MgSiF6 (R-3), at 300 K
functional: DFT (r2SCAN)
lattice thermal conductivity κ_L in the a direction: 6.9 W/m-K
phonon thermal conductivity along b: 6.9 W/m-K
lattice thermal conductivity along [001]: 9.5 W/m-K

CoF5Y (#15), 300 K
functional: r2SCAN+U
lattice thermal conductivity (k_L): 2.9 W/m-K
κ_L (isotopically pure): 2.9 W/m-K
polycrystalline lattice thermal conductivity (100 nm grain size): 2.6 W/m-K
lattice component of thermal diffusivity: 1.2 mm²/s
isochoric volumetric heat capacity: 2.44 MJ/(m³ K)
anharmonic linewidth/frequency (heat-capacity-weighted, %): 5.8

Dy2Be2GeO7 (P-421m), at 600 K
functional: DFT (r2SCAN)
lattice thermal conductivity (k_L): 2.9 W/m-K
κ_L (isotopically pure): 2.9 W/m-K
polycrystalline lattice thermal conductivity (100 nm grain size): 2.2 W/m-K
lattice component of thermal diffusivity: 0.85 mm²/s
isochoric volumetric heat capacity: 3.39 MJ/(m³ K)
anharmonic linewidth/frequency (heat-capacity-weighted, %): 4.5

arsenopyrite iron arsenic sulfide, 600 K
functional: DFT (r2SCAN)
lattice thermal conductivity κ_L in the a direction: 14 W/m-K
phonon thermal conductivity along b: 14 W/m-K
lattice thermal conductivity along [001]: 14 W/m-K

Mn2O8PbSn (#65), 300 K
functional: r2SCAN+U
lattice thermal conductivity (k_L): 19 W/m-K
κ_L (isotopically pure): 20 W/m-K
polycrystalline lattice thermal conductivity (100 nm grain size): 12 W/m-K
lattice component of thermal diffusivity: 7.0 mm²/s
isochoric volumetric heat capacity: 2.77 MJ/(m³ K)
anharmonic linewidth/frequency (heat-capacity-weighted, %): 1.2

CeKS4Si (#4), 300 K
functional: r2SCAN+rVV10
lattice thermal conductivity (k_L): 0.87 W/m-K
κ_L (isotopically pure): 0.89 W/m-K
polycrystalline lattice thermal conductivity (100 nm grain size): 0.72 W/m-K
lattice component of thermal diffusivity: 0.60 mm²/s
isochoric volumetric heat capacity: 1.46 MJ/(m³ K)
anharmonic linewidth/frequency (heat-capacity-weighted, %): 3.4

Cu2S3SiTeZn (#8), 300 K
functional: DFT (r2SCAN)
lattice thermal conductivity (k_L): 5.6 W/m-K
κ_L (isotopically pure): 5.7 W/m-K
polycrystalline lattice thermal conductivity (100 nm grain size): 2.4 W/m-K
lattice component of thermal diffusivity: 3.0 mm²/s
isochoric volumetric heat capacity: 1.88 MJ/(m³ K)
anharmonic linewidth/frequency (heat-capacity-weighted, %): 2.9

NiAu2F8 (P21/c), at 600 K
functional: r2SCAN+U
lattice thermal conductivity (k_L): 1.1 W/m-K
κ_L (isotopically pure): 1.1 W/m-K
polycrystalline lattice thermal conductivity (100 nm grain size): 1.0 W/m-K
lattice component of thermal diffusivity: 0.39 mm²/s
isochoric volumetric heat capacity: 2.85 MJ/(m³ K)
anharmonic linewidth/frequency (heat-capacity-weighted, %): 7.9

FeMnNiS3 (#11), 300 K
functional: r2SCAN+rVV10
remark: metallic, and in good metals electrons carry most of the heat; the lattice part leaves out scattering by electrons, so may be too high
lattice thermal conductivity κ_L in the a direction: 2.5 W/m-K
phonon thermal conductivity along b: 3.9 W/m-K
lattice thermal conductivity along [001]: 3.4 W/m-K

Cu2O3 (R-3c), at 300 K
functional: DFT (r2SCAN)
lattice thermal conductivity (k_L): 28 W/m-K
κ_L (isotopically pure): 29 W/m-K
polycrystalline lattice thermal conductivity (100 nm grain size): 15 W/m-K
lattice component of thermal diffusivity: 8.4 mm²/s
isochoric volumetric heat capacity: 3.39 MJ/(m³ K)
anharmonic linewidth/frequency (heat-capacity-weighted, %): 0.91

CaS6Sr5 (#12), 300 K
functional: r2SCAN+rVV10
lattice thermal conductivity (k_L): 7.6 W/m-K
κ_L (isotopically pure): 7.7 W/m-K
polycrystalline lattice thermal conductivity (100 nm grain size): 4.2 W/m-K
lattice component of thermal diffusivity: 5.2 mm²/s
isochoric volumetric heat capacity: 1.47 MJ/(m³ K)
anharmonic linewidth/frequency (heat-capacity-weighted, %): 1.0

La2GaN3 (C2/c), at 300 K
functional: DFT (r2SCAN)
lattice thermal conductivity (k_L): 2.7 W/m-K
κ_L (isotopically pure): 2.7 W/m-K
polycrystalline lattice thermal conductivity (100 nm grain size): 2.0 W/m-K
lattice component of thermal diffusivity: 1.2 mm²/s
isochoric volumetric heat capacity: 2.22 MJ/(m³ K)
anharmonic linewidth/frequency (heat-capacity-weighted, %): 2.8

ordered W0.25Mo0.75Te0.5Se1.5 (#156), 300 K
functional: r2SCAN+rVV10
lattice thermal conductivity (k_L): 27 W/m-K
κ_L (isotopically pure): 29 W/m-K
polycrystalline lattice thermal conductivity (100 nm grain size): 12 W/m-K
lattice component of thermal diffusivity: 16 mm²/s
isochoric volumetric heat capacity: 1.76 MJ/(m³ K)
anharmonic linewidth/frequency (heat-capacity-weighted, %): 0.33

AgAlO4Zn2 (#121), 600 K
functional: DFT (r2SCAN)
lattice thermal conductivity κ_L in the a direction: 2.1 W/m-K
phonon thermal conductivity along b: 2.1 W/m-K
lattice thermal conductivity along [001]: 1.7 W/m-K

Br4Cl2Cs2Se (#139), 300 K
functional: r2SCAN+rVV10
lattice thermal conductivity (k_L): 0.66 W/m-K
κ_L (isotopically pure): 0.69 W/m-K
polycrystalline lattice thermal conductivity (100 nm grain size): 0.60 W/m-K
lattice component of thermal diffusivity: 0.53 mm²/s
isochoric volumetric heat capacity: 1.24 MJ/(m³ K)
anharmonic linewidth/frequency (heat-capacity-weighted, %): 4.3

As2Ba2O8Pd (#12), 300 K
functional: DFT (r2SCAN)
lattice thermal conductivity (k_L): 2.7 W/m-K
κ_L (isotopically pure): 2.7 W/m-K
polycrystalline lattice thermal conductivity (100 nm grain size): 2.0 W/m-K
lattice component of thermal diffusivity: 1.5 mm²/s
isochoric volumetric heat capacity: 1.81 MJ/(m³ K)
anharmonic linewidth/frequency (heat-capacity-weighted, %): 2.9